Simulation summary

Q: What does rev-vdW-DF2 give for the band of the rock of BH2 bonded to two Ge (one mode per cell) at the reacting site after the step BH3(g) + H* → BH2* + H2(g) (at a surface Ge atom next to Ge) on H-capped (001) face of silicon with 2×1 periodicity (A_cell = 2.4 nm²) (remark: the product may have lower forms)?
A: The vibrational frequency in the harmonic approximation is 583 cm⁻¹.

Task: estimate the r²SCAN+rVV10 result for the band of the Si-O stretch of OH bonded to Si (mixed with the motion of the slab's own bonds; one mode per cell) at the reacting site before the step O-H* + SiMe3(NMe2) → O-SiMe3* + HNMe2 on dried a-SiO2 with strained, exposed Si and 1.4 × 10¹⁴ free OH groups per cm² (A_cell = 1.5 nm²) (remark: such values missed their lab check in r2SCAN+rVV10; one small patch, and a learned potential made the glass).
Answer: vibrational frequency in the harmonic approximation 955 cm⁻¹ and harmonic frequency ω of the deuterated analog (D for H) 933 cm⁻¹